Simulation summary

formula, symmetry, system, method, remark, result, lab value
WGeSi, "Cm, No. 8", "Bi(Ge) defect (next to 1 Ge, 4 Si and 5 W), with 16.7% bismuth", DFT-PBEsol, -, average DOS within approximately ±0.4 eV of the Fermi level 0.273 states/eV per atom, -
cubic lithium sulfide(1 1 1) surface, -, 6.6 Å thick film, DFT-PBEsol, -, average nearest-neighbor distance 2.432 angstrom; slab thickness d between the centres of the outermost atoms 4.659 angstrom; minimum distance between any two atoms 2.415 angstrom, -
In3Se2S, Cm, "sheet, 1 layer", PBE+D3(BJ), -, electron affinity (EA) 4.37 eV, -
MgO (magnesium oxide), -, -, HSEsol, -, computed max. energy gap near EF 6.382 eV; computed energy of the lowest unoccupied state relative to the highest occupied state 6.382 eV, "band gap = 7.67 eV (ground-state structure, not zinc-blende; at Γ)"
BaTaO3, "Pm-3m, No. 221", -, WC, -, atomic volume 13.6 Å³/atom, -
Hf4TiN5, R-3m, "C substituting for N (site 3 of 3), 6.67% C", DFT-PBE, -, a 3.181 angstrom; c 38.82 angstrom; mean dopant–neighbour distance over the 6 closest atoms 2.188 angstrom; relative change in volume per atom 0.480 %, -
GaAlSe3, Cc, -, r2SCAN+D3(BJ), doubtful: it includes the strain energy of another functional's geometry, E_form -0.84 eV per atom, -
YSc4N5, "R-3m, No. 166", "Si(N) defect (site 2 of 3), 1/15 substitution", DFT-PBE, -, a 3.301 angstrom; c 40.22 angstrom; mean dopant–neighbour distance over the 6 closest atoms 2.518 angstrom; relative change in volume per atom 4.454 %, -
Ni3Sn-type lanthanum trialuminide(0001) surface, -, 9.2 Å thick film, r2SCAN+D3(BJ), doubtful, average DOS within approximately ±0.2 eV of the Fermi level 0.523 states/eV per atom, -
Al3InP2AsSb, "Pmm2, No. 25", -, PET-MAD-S 1.6+D3(BJ) (machine-learned potential), -, bulk modulus K 66 GPa, -
sinoite (disilicon dinitride oxide), -, "(0 1 0)-oriented surface, 5.5 Å thick film", DFT-PBEsol, -, ionization potential 6.41 eV, -
Au3AsS3, "R3c, No. 161", "Pb(As) defect, 1/4 substitution", PW91, doubtful: it includes the strain energy of another functional's geometry, ΔE_sub -0.06 eV, -
NbGaC2(11-20) surface, "P-3m1, No. 164", 7.0 Å thick film, DFT-PBE, doubtful: it includes the strain energy of another functional's geometry, surface energy per unit area 1.75 J m-2, -
CoPdGeSi(0 0 1) surface, "P21, No. 4", 9.4 Å thick film, DFT-PBEsol, -, average DOS within approximately ±0.2 eV of the Fermi level 0.608 states/eV per atom, -
Ga4AlAs5, "R3m, No. 160", "neutral Vac(As) defect (site 4 of 5), 40-atom cell, chemical potentials of the pure elements", PBE+D3(BJ), doubtful: it includes the strain energy of another functional's geometry, E_form 3.55 eV, -
VFeCoAl, "F-43m, No. 216", -, DFT-PBE, -, magnetization M 0.23 μB/atom, -